DFT results

We ran DFT-r2SCAN on Ta4HfSc3Ba8O24 [Pm-3m] and found that its calculated band gap is 0.0 eV.